First-principles data

With r2SCAN+rVV10, we obtain for the hydrogen interstitial in ordered LuSb0.25As0.75 (R-3m, rhombohedral) a change of the cell's net moment with one H atom added of 0.00 μB.

Calculations on the (2-10) surface of Li2H4TeO6 (P1) with r2SCAN+rVV10 yield a surface energy of 0.65 J/m².

With DFT-r2SCAN, we obtain for intermetallic YNiZn11 (C2/m, monoclinic) a bulk modulus of 100 GPa.

With DFT-r2SCAN, we obtain for the (210) face of BaAuSi (barium gold silicide) (P2_13, cubic) a work function of 3.02 eV.

Calculations on the (100) face of Th2PaP4 (thorium protactinium phosphide) (I-42d, tetragonal) with DFT-r2SCAN yield a surface energy of 1.23 J/m².

Calculations on the (101) face of CuInI2 (copper indium iodide) (I-42d, tetragonal) with r2SCAN+rVV10 yield a surface energy of 0.20 J/m².

With r2SCAN+rVV10 with independent particles and HSE06's gap, at long wavelengths, we obtain for ordered Mg0.25Zn0.75Te0.25S0.75 (P3m1, trigonal) (gap: HSE06, wavelength: 589, thickness: 500) a long-wave refractive index by independent particles of 2.36 and a long-wave birefringence by independent particles of 0.012.

With DFT-r2SCAN, we obtain for Nb2Ag2Hg7Pb5S4 (Pm, monoclinic) an energy of formation of -0.39 eV per atom.

Calculations on Ba2YAgO3Te (P-42_1m, tetragonal) with DFT-r2SCAN (remark: without LO-TO splitting) yield a top optical phonon of 622 cm⁻¹.

Calculations on AlMoSb11As11Te36 (P1, triclinic) with r2SCAN+rVV10 yield an energy of formation of -0.06 eV per atom.

Calculations on a neutral N vacancy in CmHf6N9 (R-3) (N-rich) with DFT-r2SCAN yield a defect formation energy of 4.06 eV.

Calculations on GdAl23GeSi5O48 (P1) with DFT-r2SCAN yield a shear modulus of 110 GPa and a Young's modulus of 278 GPa.

With r2SCAN+rVV10, we obtain for the (011) face of Rh2SnAs (rhodium tin arsenide) (Pmn2_1, orthorhombic) a surface energy of 1.62 J/m².

Calculations on the (120) face of InAlO3 (indium aluminum oxide) (Pna2_1, orthorhombic) with DFT-r2SCAN yield a surface energy of 1.42 J/m².

With DFT-r2SCAN, we obtain for MnHf2N4 (Pnnm) an energy of formation of -1.31 eV per atom.

Calculations on Ni3Rh2AgGa4Bi (P4/nmm, tetragonal) with DFT-r2SCAN yield a bulk modulus of 131 GPa.

Calculations on ordered Ba0.25Sr0.75Te0.5Se0.5 (P4/nmm, tetragonal) with HSEsol yield a volume of 34.5 Å³ per atom.

Calculations on the (100) face of Pa3As4 (protactinium arsenide) (I-43d, cubic) with DFT-r2SCAN yield a surface energy of 1.16 J/m².

Calculations on the (210) face of YPdSb (yttrium palladium antimonide) (Pnma, orthorhombic) with r2SCAN+rVV10 yield an ionization potential of 3.92 eV.

With DFT-HSE06, we obtain for CsPbF3 (Pnma) an energy of formation of -2.55 eV per atom.

Calculations on Cs2NaLi4SbTe2 (P4/nmm, tetragonal) with HSE06+D3 yield an energy of formation of -1.05 eV per atom.

Calculations on the (110) face of LiLa3SnTe3 (lithium lanthanum tin telluride) (Pm-3m, cubic) with r2SCAN+rVV10 yield a work function of 3.13 eV.

With DFT-r2SCAN, we obtain for KBaCeTaO6 (F-43m) a bulk modulus of 151 GPa.

Calculations on the (100) face of Sc3RhS6 (scandium rhodium sulfide) (Fdd2, orthorhombic) (slab: large) with the study of adsorption in HSE06 (starting from r2SCAN+rVV10's structures) yield an adsorption energy of H by HSE06 of -0.63 eV.